Calculated properties

- In-substituted GaN in the layered hexagonal phase, kept flat, with In at 16.7% cation-site occupancy, clamped to the wurtzite phase's (0001) plane at +1% biaxial strain, one quasi-random Ga40In8N48 cell: HSE06 on r2SCAN+rVV10 geometries (remark: this method missed its lab check) calculated VBM–CBM gap (counting any defect levels) 2.65 eV
- aqueous conversion of [Fe(C6H6NO6)(H2O)2] (distorted octahedral, sextet, ligand bound by 1 amine N and 3 carboxyl O) to [Fe(C6H6NO6)(H2O)3] (capped octahedral, sextet, ligand bound by 1 amine N and 3 carboxyl O), balanced by liquid water; ligand, in any protonation state: nitrilotriacetate: LC-ωPBE-D3(BJ)/SMD//B3LYP-D4 with no outer waters (remark: not checked against measurements) standard Gibbs energy change at 25 °C 17.1 kJ mol⁻¹
- monoclinic ZrO$_2$, defect pair of a carbon-on-oxygen substitution and a magnesium-on-zirconium substitution, charge -2, at a 3-fold site of O, C1 symmetry: PBEsol at r2SCAN's lattice C-O bond distance at the defect site 1.503 angstrom
- amorphous In-Ga-O with In:Ga = 3:1, O atom (bonded to 2 In and 2 Ga; 3.93 Å from the defect) at an O vacancy holding one H (charge +1; as H on metal; the missing O was bonded to 4 In; nearest metals In at 2.0 Å, In at 2.2 Å, In at 2.4 Å, In at 2.6 Å and In at 3.3 Å): HSE06 on r2SCAN geometries (remark: such values missed their lab check; a learned potential made the glass) ¹⁷O NMR quadrupolar coupling parameter C_Q 3.40 MHz
- H-terminated Si(111) with one H per top-layer Si atom, etch step (*Si)SiBr3 + Br(g) → *Si• + SiBr4(g) (Br• breaking the last Si-Si back bond; once the site has reacted with 2 HBr), 1.15 nm² cell: HSE06-D3(BJ)//r2SCAN+rVV10 (remark: not checked against measurements; the path was followed in a higher electronic state; without the halogen atom's spin-orbit coupling) energy of reaction from the isolated reactants to the adsorbed products, without desorption -2.38 eV
- H elimination from adsorbed Ir(CH$_2$CHCH$_2$) to adsorbed Ir(CH$_2$CHCH) on Si-terminated IrSi(011) (lattice axes b < a < c) carrying 15.3 preadsorbed Si/nm², 1.57 nm² cell: rev-vdW-DF2 (remark: this method missed its lab check on clean surfaces' barriers; the surface itself rearranges; the layer is metastable) E$_a$ of the reverse step, with the products adsorbed apart as the reference 2.08 eV
- gallium-doped ZrO$_2$ in the polar Pca2_1 phase, Ga on 12.5% of cation sites with compensating V_O on 3.12% of O sites, (111) film at 0% biaxial strain, one quasi-random Zr28Ga4O62 cell: LDA (remark: not checked against measurements; the polar phase is strongly distorted) a lattice parameter 5.195 angstrom, b-axis lattice constant 4.987 angstrom, lattice constant c 5.047 angstrom
- alpha-Al2O3 (R-3c), Y on Al's site next to Y on Al's site, charge +2, spin 1, about C1 symmetry, nucleus: Y with 8 O at 2.07 to 2.99 Å, part of the defect, 4.27 Å from the atom with the most spin: DD-PBE0 on HSE06 geometries (remark: the isotropic part lacks core polarization) ⁸⁹Y isotropic hyperfine coupling constant -10.2 MHz, anisotropic ⁸⁹Y hyperfine parameter b (A∥ = a + 2b) -1.80 MHz
- OH-covered a-SiO$_2$ with 4.1 OH sites per nm², reaction O-H* + O-GaCl2* → (O)2GaCl* + HCl (later ligand exchange; following O-H* + GaCl3 → O-GaCl2* + HCl; the grafted Ga is bonded to one O and one OH of the surface), 1.45 nm² cell: RPBE//r2SCAN+rVV10 (remark: r2SCAN+rVV10 missed its lab check on barriers; one patch of a glass that a learned potential made; other bonds change too) reverse activation energy relative to the adsorbed products 0.26 eV, effective activation barrier E$_{eff}$ (maximum height of any state above any preceding state, desorption included) 1.32 eV
- w-AlN, sodium-on-aluminum substitution, charge -1, spin 1/2, about Cs symmetry, nucleus: Al with 4 N at 1.81 to 1.91 Å, 5.12 Å from the atom with the most spin, mean of 2 alike: r2SCAN on HSE06 geometries ²⁷Al nuclear quadrupole coupling constant (NQCC) -6.97 MHz, spin density integrated over the atom's Voronoi cell 0.001 electrons
- gaseous Fe(CO)3(thf), name: tricarbonyl(tetrahydrofuran)iron: G0W0@ωB97X-D3(BJ)//ωB97X-D3(BJ) (remark: not checked against measurements) ionisation energy of occupied level 7, counted from the highest, degenerate levels grouped 13.0 eV, ionisation energy of occupied level 8, counted from the highest, degenerate levels grouped 13.3 eV, ionisation energy of occupied level 9, counted from the highest, degenerate levels grouped 13.5 eV, ionisation energy of occupied level 10, counted from the highest, degenerate levels grouped 13.6 eV, ionisation energy of occupied level 11, counted from the highest, degenerate levels grouped 13.8 eV, ionisation energy of occupied level 12, counted from the highest, degenerate levels grouped 13.8 eV
- AlN (P63mc) at a doping level of 1.3×10²¹ cm⁻³ (2.78% substitution of N by Se), periodic array of neutral dopants, at the undoped r2SCAN lattice, site symmetry m, no spin-orbit coupling: HSE06 on r2SCAN geometries (remark: not checked against measurements) cell volume times rms matrix element of the dopant potential between conduction states separated by 0.63 Å⁻¹ and lying 0.80 eV from the band edge 40 eV Å³